formula; space group; system; method; remark; result; experiment
(11-20)-oriented mitrofanovite Pt3Te4 surface; -; thickness t = 10.0 Å; MS-B86bl; doubtful: it includes the strain energy of another functional's geometry; specific surface energy 0.84 J m⁻²; -
MgHf4TiNi6; Imm2; -; DFT-PBEsol; -; calculated band-gap energy 0.00 eV; -
AgSbS2; P-1, No. 2; -; DFT-r2SCAN; -; "calculated largest energy gap near the Fermi level 1.601 eV; calculated occupied-unoccupied gap 1.601 eV"; AgSbS2 (phase not stated): band gap = 1.72 eV
(10-10)-oriented SnNiSc surface; P-62m, No. 189; thickness t = 18.5 Å; BEEF-vdW; doubtful: it includes the strain energy of another functional's geometry; specific surface energy 1.42 J m⁻²; -